DFT results

crystal, system, functional, remark, infrared intensity per cell for polarization perpendicular to the surface [km/mol]
"SiO2(101) (α-cristobalite, 4.9 single silanols/nm²)", "band of the O-H stretch of OH bonded to Ru and Si (one mode per cell) at the reacting site before the step O-Ru(EtCp)* + N2H4 → O-Ru(NHNH2)* + EtCpH (earlier: Ru(EtCp)(dmpd) binds at O-H and loses dmpd as Hdmpd; dmpd = 2,4-dimethylpentadienyl), cell area 1.6 nm²", r2SCAN+rVV10, not checked against measurements, 7.6